## N at the Cu(111)/Al-terminated wurtzite AlN(0001) coincidence interface, one solute atom per 0.72 nm², matched at 13:9 surface cells, rotated by 13.9°, AlN strained by -2.2% and -2.2%
GGA-PBEsol results
remark: not checked against measurements; an idealized interface, with no sites tried inside the AlN
energy change on moving the solute from an interstitial site in bulk Cu to the most stable segregation site: -1.69 eV